Relaxed structures from a DFT study of the aqueous equilibrium [Bi(C2H3N3)(H2O)7]³⁺ + C2H3N3 ⇌ [Bi(C2H3N3)2(H2O)6]³⁺ + H2O; ligand, in any protonation state: 1,2,4-triazole

They can include metastable forms and fragments. Learned potentials proposed many of the starting structures.

A dissolved species (1 Bi, 4 C, 20 H, 6 N and 7 O atoms, charge +3, singlet), relaxed in B3LYP-D4 in a continuum of water:
38
pbc="F F F"
Bi 0.351 0.552 -0.667
C -1.853 0.521 3.294
N -0.623 0.687 3.851
C 0.261 0.713 2.829
N -0.406 0.57 1.703
N -1.736 0.451 1.99
H -2.78 0.46 3.861
H 1.336 0.832 2.933
C 0.253 -3.826 0.495
N -0.936 -3.859 -0.166
C -1.151 -2.609 -0.632
N -0.136 -1.852 -0.27
N 0.75 -2.614 0.439
H 0.705 -4.684 0.987
H -2.019 -2.295 -1.205
O 2.213 -0.403 0.745
O 2.171 -0.495 -2.229
O -0.745 2.973 -0.316
O 0.911 2.28 -2.686
O -2.183 0.311 -0.644
O 1.964 2.402 0.219
O -0.583 -0.285 -3.017
H -0.406 0.772 4.845
H -1.549 -4.667 -0.286
H 3.072 -0.35 0.296
H 1.986 -1.369 0.801
H 1.673 -0.816 -3
H 2.576 -1.288 -1.843
H -1.553 2.954 0.223
H -1.021 3.343 -1.17
H 1.559 1.867 -3.281
H 1.369 3.057 -2.327
H -2.397 0.356 0.325
H -2.58 1.105 -1.039
H 1.351 3.145 0.358
H 2.31 2.186 1.1
H -1.493 -0.608 -2.911
H -0.658 0.483 -3.606

A dissolved species (1 Bi, 4 C, 18 H, 6 N and 6 O atoms, charge +3, singlet), relaxed in B3LYP-D4 in a continuum of water:
35
pbc="F F F"
Bi 0.718 -0.064 -0.73
C -2.305 -2.596 1.456
N -1.316 -2.815 2.365
C -0.238 -2.125 1.934
N -0.561 -1.516 0.812
N -1.86 -1.81 0.506
H -3.306 -3.018 1.525
H 0.725 -2.085 2.437
C -1.064 2.843 2.227
N -2.035 3.05 1.296
C -1.739 2.25 0.248
N -0.637 1.588 0.533
N -0.208 1.959 1.776
H -1.023 3.345 3.192
H -2.321 2.172 -0.667
O 0.654 -2.401 -1.844
O 1.801 0.198 1.499
O 0.828 0.728 -3.21
O 3.12 -1.06 -0.882
O -1.598 -0.214 -1.654
O 2.167 2.077 -0.893
H 2.199 2.57 -0.056
H 1.143 -2.408 -2.683
H 3.268 -1.508 -1.731
H 1.26 0.915 1.927
H 1.741 0.777 -3.538
H -1.591 -0.65 -2.522
H -1.374 -3.388 3.208
H 1.818 2.706 -1.545
H -2.832 3.684 1.371
H -2.044 -0.847 -1.031
H 2.698 0.558 1.402
H 0.378 0.106 -3.806
H 3.79 -0.357 -0.846
H -0.252 -2.664 -2.076

A dissolved species (1 Bi, 4 C, 16 H, 6 N and 5 O atoms, charge +3, singlet), relaxed in B3LYP-D4 in a continuum of water:
32
pbc="F F F"
Bi 0.874 -1.007 -0.031
C -3.473 -0.46 0.957
N -3.043 -0.176 2.216
C -1.696 -0.257 2.193
N -1.326 -0.576 0.969
N -2.44 -0.707 0.19
H -4.518 -0.476 0.653
H -1.04 -0.084 3.042
C 0.316 3.36 -0.288
N 0.055 3.129 -1.606
C 0.177 1.801 -1.798
N 0.498 1.255 -0.642
N 0.587 2.227 0.312
H 0.298 4.344 0.176
H 0.032 1.282 -2.743
O 1.255 0.274 2.092
O 2.008 -1.05 -2.314
O -0.017 -3.37 0.659
O -0.781 -1.266 -1.783
O 3.379 -0.074 -0.07
H -3.623 0.056 3.024
H -0.184 3.826 -2.314
H 1.102 1.21 1.808
H 2.195 0.22 2.332
H 2.962 -0.971 -2.143
H 1.891 -1.879 -2.808
H 0.511 -4.091 0.278
H -0.929 -3.544 0.37
H -1.664 -1.161 -1.329
H -0.765 -2.159 -2.166
H 3.432 0.863 0.179
H 3.927 -0.536 0.586

A dissolved species (1 Bi, 4 C, 14 H, 6 N and 4 O atoms, charge +3, singlet), relaxed in B3LYP-D4 in a continuum of water:
29
pbc="F F F"
Bi -0.942 1.078 0.804
C -1.915 -0.552 -2.133
N -1.635 -0.553 -3.454
C -0.656 0.373 -3.645
N -0.346 0.921 -2.497
N -1.137 0.337 -1.548
H -2.653 -1.184 -1.648
H -0.214 0.608 -4.611
C 1.757 -2.328 0.576
N 2.736 -1.379 0.555
C 2.123 -0.184 0.626
N 0.823 -0.41 0.687
N 0.585 -1.752 0.657
H 1.943 -3.4 0.532
H 2.614 0.786 0.631
O 0.632 2.374 2.276
O 0.618 2.391 -0.542
O -0.85 0.198 3.215
O -2.054 -1.13 0.803
H -2.076 -1.135 -4.168
H 3.744 -1.539 0.496
H 1.505 2.557 1.89
H 0.799 1.877 3.095
H 0.411 3.341 -0.516
H 0.479 2.087 -1.483
H -1.653 0.445 3.704
H -0.81 -0.772 3.269
H -2.52 -1.279 1.644
H -1.306 -1.777 0.785

A dissolved species (1 Bi, 4 C, 18 H, 6 N and 6 O atoms, charge +3, singlet), relaxed in B3LYP-D4 in a continuum of water:
35
pbc="F F F"
Bi 0.721 -0.062 -0.729
C -2.31 -2.59 1.448
N -1.32 -2.82 2.353
C -0.239 -2.133 1.924
N -0.561 -1.516 0.807
N -1.862 -1.8 0.502
H -3.312 -3.007 1.517
H 0.726 -2.103 2.424
C -1.071 2.832 2.238
N -2.045 3.037 1.31
C -1.748 2.241 0.259
N -0.643 1.583 0.539
N -0.212 1.952 1.783
H -1.03 3.331 3.204
H -2.332 2.164 -0.655
O 0.655 -2.393 -1.851
O 1.803 0.202 1.499
O 0.859 0.696 -3.223
O 3.12 -1.06 -0.874
O -1.593 -0.208 -1.661
O 2.145 2.092 -0.903
H 2.154 2.604 -0.077
H 1.143 -2.398 -2.691
H 3.316 -1.397 -1.764
H 1.257 0.914 1.929
H 1.776 0.738 -3.54
H -1.584 -0.65 -2.527
H -1.379 -3.397 3.194
H 1.807 2.703 -1.578
H -2.843 3.669 1.389
H -2.042 -0.837 -1.037
H 2.697 0.569 1.401
H 0.414 0.067 -3.814
H 3.788 -0.373 -0.712
H -0.252 -2.652 -2.085

A dissolved species with 12 outer waters (1 Bi, 4 C, 44 H, 6 N and 19 O atoms, charge +3, singlet), relaxed in B3LYP-D4 in a continuum of water:
74
pbc="F F F"
Bi -0.153 0.026 -0.115
C -2.148 -0.452 4.046
N -1.214 -1.419 4.229
C -0.45 -1.411 3.115
N -0.895 -0.485 2.291
N -1.972 0.123 2.878
H -2.921 -0.2 4.769
H 0.396 -2.067 2.935
C 0.07 -4.499 -0.477
N -1.137 -4.491 0.148
C -1.45 -3.192 0.336
N -0.479 -2.446 -0.152
N 0.485 -3.268 -0.664
H 0.6 -5.402 -0.773
H -2.356 -2.831 0.813
O 1.822 -1.085 1.156
O 1.627 -1.096 -1.83
O -1.429 2.289 -0.25
O 1.373 1.841 -1.377
O -2.637 -0.413 0.035
O 1.034 1.795 1.679
O -1.039 -0.211 -2.428
H -1.108 -2.047 5.06
H -1.712 -5.321 0.425
H 2.574 -0.466 1.322
H 2.203 -1.846 0.692
H 1.536 -2.039 -1.558
H 2.469 -0.748 -1.451
H -2.069 2.369 0.51
H -0.771 3.011 -0.107
H 1.11 1.805 -2.326
H 2.278 1.442 -1.333
H -3.017 -0.02 0.837
H -3.145 -0.043 -0.729
H 0.921 2.703 1.309
H 0.571 1.791 2.531
H -1.992 0.027 -2.512
H -0.546 0.384 -3.044
O -3.666 0.516 -2.286
H -3.579 1.493 -2.435
H -4.41 0.202 -2.82
O 5.026 0.531 -3.499
H 4.205 0.154 -3.893
H 5.712 -0.134 -3.66
O -2.882 3.081 -2.443
H -2.334 2.881 -1.644
H -3.479 3.794 -2.171
O 0.688 3.959 0.117
H 1.13 3.422 -0.58
H 0.955 4.901 0.007
O -0.986 -3.065 6.447
H -1.006 -4.013 6.239
H -0.166 -2.942 6.951
O -3.021 2.498 1.901
H -3.969 2.381 1.735
H -2.719 1.649 2.319
O 2.521 -0.403 -4.337
H 2.171 -0.814 -3.509
H 2.449 -1.084 -5.023
O 3.62 0.933 1.63
H 4.096 0.963 2.472
H 2.772 1.419 1.771
O 3.695 0.465 -1.105
H 4.389 0.548 -1.797
H 4.057 0.658 -0.22
O 1.409 6.601 -0.191
H 2.179 6.846 0.348
H 0.714 7.22 0.086
O -2.709 -6.637 0.914
H -2.239 -7.313 1.429
H -3.101 -7.123 0.172
O 0.531 1.419 -3.951
H 0.269 2.036 -4.649
H 1.245 0.845 -4.319

A dissolved species with 12 outer waters (1 Bi, 4 C, 42 H, 6 N and 18 O atoms, charge +3, singlet), relaxed in B3LYP-D4 in a continuum of water:
71
pbc="F F F"
Bi -0.032 0.132 -0.204
C -1.949 -3.333 2.168
N -0.893 -3.112 2.992
C -0.183 -2.115 2.424
N -0.775 -1.749 1.307
N -1.894 -2.516 1.137
H -2.718 -4.084 2.343
H 0.727 -1.687 2.835
C -1.895 4.136 0.858
N -2.719 3.903 -0.199
C -2.398 2.673 -0.654
N -1.427 2.185 0.091
N -1.103 3.106 1.047
H -1.908 5.048 1.451
H -2.868 2.179 -1.5
O 0.182 -2.092 -1.621
O 0.067 0.933 2.129
O -0.217 1.143 -2.574
O 2.27 -0.89 0.488
O -2.376 -0.466 -0.849
O 1.728 2.005 -0.399
H 2.087 2.366 0.455
H 0.365 -1.959 -2.583
H 2.225 -1.877 0.396
H -0.097 1.902 2.084
H 0.594 0.911 -3.095
H -2.373 -0.675 -1.814
H -0.657 -3.59 3.892
H 1.363 2.764 -0.919
H -3.457 4.541 -0.578
H -2.608 -1.289 -0.377
H 0.968 0.781 2.525
H -0.958 0.672 -3.019
H 2.881 -0.579 -0.219
H -0.641 -2.642 -1.612
O 0.545 3.76 -2.114
H -0.116 4.35 -1.721
H 0.049 2.959 -2.391
O 2.546 0.292 2.932
H 2.498 -0.337 3.69
H 2.597 -0.254 2.112
O 3.513 0.401 -1.611
H 2.986 1.139 -1.209
H 4.439 0.689 -1.597
O -2.004 -3.743 -1.48
H -2.202 -3.432 -0.571
H -2.751 -3.437 -2.017
O 2.292 -1.439 5.084
H 1.619 -2.128 4.96
H 3.102 -1.927 5.303
O -2.054 -0.651 -3.565
H -1.307 -1.146 -3.974
H -2.715 -0.521 -4.261
O -0.146 -4.273 5.391
H 0.749 -4.648 5.399
H -0.17 -3.674 6.155
O -4.661 5.64 -1.148
H -4.552 5.891 -2.079
H -5.564 5.285 -1.094
O 0.402 -1.696 -4.311
H 0.723 -2.408 -4.883
H 1.081 -0.98 -4.339
O 2.052 0.424 -3.911
H 2.417 1.039 -4.565
H 2.705 0.387 -3.166
O 2.869 2.848 1.905
H 2.835 2.018 2.43
H 2.337 3.484 2.407
O 1.923 -3.516 -0.069
H 1.394 -3.971 0.604
H 1.263 -3.143 -0.703
